* TiN(111) capped by 1 ML O in the next-layer N positions, with one in three O bearing H, reaction O-H* + MoO2(acac)2 → O-MoO2(acac)* + Hacac (MoO2(acac)2 = bis(acetylacetonato)dioxomolybdenum), 1.62 nm² surface unit cell: rev-vdW-DF2//r2SCAN+rVV10 (remark: not checked against measurements; a structure isn't fully relaxed; other bonds change too) E(adsorbed products) − E(separated reactants) -1.01 eV, desorption energy of the gaseous by-product 1.02 eV
* amorphous SiO2 with 4.1 OH per nm², reaction CoCp(CO)2 → Co(C5H5)(CO)* + CO (CoCp(CO)2 = dicarbonyl(cyclopentadienyl)cobalt) at a full inhibitor layer of (dimethylamino)trimethylsilane (bound by SiMe3(NMe2) + H* → SiC3H9* + C2H7N; 2.8 per nm²), less one molecule per cell,, 1.45 nm² cell: rev-vdW-DF2//r2SCAN+rVV10 (remark: not checked against measurements; one patch of a glass that a learned potential made; the slab has a lower form) E(adsorbed products) − E(separated reactants) 1.62 eV, reaction energy including product desorption, relative to the separated reactants 1.63 eV
* a-HfO2 with an OH site density of 6.7 sites/nm², reaction [C6H6N]* + GaMe3 → Me* + [C6H6N]GaMe2 (GaMe3 = trimethylgallium) at a full inhibitor layer of aniline (bound by aniline + OH* → C6H6N* + H2O; 4.2 per nm²), 1.19 nm² surface unit cell: optB88-vdW//r2SCAN+rVV10 (remark: not checked against measurements; one patch of a glass that a learned potential made) E(adsorbed products) − E(separated reactants) 0.97 eV, reaction energy including product desorption, relative to the separated reactants 0.81 eV
* clean tungsten (110) surface, reaction HfCl4 → HfCl3* + Cl* at a full inhibitor layer of acetone (bound by acetone → C3H5O* + ½ H2; 4.7 per nm²), 1.48 nm² surface unit cell: optB88-vdW//r2SCAN+rVV10 (remark: not checked against measurements) E(adsorbed products) − E(separated reactants) -0.27 eV
* clean ruthenium (0001) surface, reaction [C5H7O2]* + HfCp2Me2 → Me* + [C5H7O2]Hf(C5H5)2Me* (HfCp2Me2 = bis(cyclopentadienyl)dimethylhafnium) at a full inhibitor layer of acetylacetone (enol) (bound by Hacac → C5H7O2* + ½ H2; 2.5 per nm²), less one molecule per cell,, 1.57 nm² surface unit cell: rev-vdW-DF2//r2SCAN+rVV10 (remark: not checked against measurements) E(adsorbed products) − E(separated reactants) -1.51 eV